Calculated properties

When a pair made of a Si substitutional on Zn and a Mg substitutional on Zn (Si_Zn–Mg_Zn) in B4 ZnO (charge state +2, Cs symmetry) is calculated with HSE06 at r2SCAN's lattice (remark: further local modes may be missing), the average distance between the defect Si atom and 4 neighboring O atoms is 1.658 Å and the average distance between the defect Mg atom and 3 neighboring O atoms is 1.944 Å. We ran PBEsol at r2SCAN's lattice on a pair made of an O self-interstitial and a Si substitutional on Zr (O_i–Si_Zr) in monoclinic ZrO2 [P21/c, no. 14] (charge state -2, 3-fold coordinated O site, C1 symmetry) and found that its average Si–O bond length (4 bonds of the defect Si, 72-site supercell, single k-point) is 1.667 Å and its average O–Zr bond length (2 bonds of the defect O, 72-site supercell, single k-point) is 2.089 Å.